First-principles data

Q: What does TPSS give for K2HgSiSSe3 (Cm)?
A: The conduction-band effective mass is 0.22 m_0.

Task: estimate the GGA-PBEsol result for KNa2TlBrCl3 (Pm) (remark: doubtful).
Answer: conduction-band effective mass 0.72 m_0

Q: What does GGA-PBEsol give for ZnInAlSe4 (I-4)?
A: The conduction-band effective mass is 0.15 m_0.

Task: estimate the r2SCAN meta-GGA result for CsLuO2 (P63/mmc).
Answer: conduction-band effective mass 0.45 m_0

Q: What does mBJ give for SnSi6C7 (I-4m2)?
A: The conduction-band effective mass is 0.33 m_0.

Task: estimate the r2SCAN meta-GGA result for CsRb3HFBr2 (Pm).
Answer: conduction-band effective mass 0.71 m_0

Task: estimate the LMBJ result for KNaS (P63/mmc).
Answer: conduction-band effective mass 0.43 m_0

Task: estimate the DFT-LDA result for Y2InTaO7 (Ama2).
Answer: conduction-band effective mass 0.55 m_0

Task: estimate the DFT-LDA result for SrCaMgTeO6 (Cm).
Answer: conduction-band effective mass 0.48 m_0

Q: What does HSE06 hybrid DFT give for KNaAu2Se2 (Amm2)?
A: The conduction-band effective mass is 0.39 m_0.

Task: estimate the GGA-PBEsol result for Mg5S4Se (R3m).
Answer: conduction-band effective mass 0.24 m_0

Task: estimate the GGA-PBEsol result for CdIn2GeO6 (R3).
Answer: conduction-band effective mass 0.16 m_0

Q: What does r2SCAN meta-GGA give for Al2SeSH2 (P1) (remark: doubtful)?
A: The conduction-band effective mass is 0.74 m_0.

Q: What does MN15-L give for Cs3SO4F (P-43m)?
A: The conduction-band effective mass is 0.51 m_0.

Q: What does GGA-PBEsol give for MgTiIrGa (F-43m)?
A: The conduction-band effective mass is 0.89 m_0.

Task: estimate the MS0 result for SrZnOTe (P63mc).
Answer: conduction-band effective mass 0.20 m_0

Q: What does r2SCAN meta-GGA give for Ca2SrHf2O7 (I4/mmm)?
A: The conduction-band effective mass is 0.52 m_0.

Q: What does HISS give for SrCaMgP2 (Cmc21)?
A: The conduction-band effective mass is 0.36 m_0.

Task: estimate the HSE06 hybrid DFT result for ScAl5N6 (P3m1).
Answer: conduction-band effective mass 1.02 m_0

Task: estimate the r2SCAN meta-GGA result for Cu4TiSe4 (I-42m).
Answer: conduction-band effective mass 0.88 m_0

Task: estimate the TM result for Sr3Se2Te (P-3m1).
Answer: conduction-band effective mass 0.37 m_0

Q: What does GGA-PBEsol give for Mg2AgGaTe4 (I-42m)?
A: The conduction-band effective mass is 0.12 m_0.

Task: estimate the r2SCAN meta-GGA result for InGaAlP3 (Cm) (remark: doubtful).
Answer: conduction-band effective mass 0.36 m_0

Task: estimate the DFT-LDA result for Na2LiInCl6 (R3).
Answer: conduction-band effective mass 0.78 m_0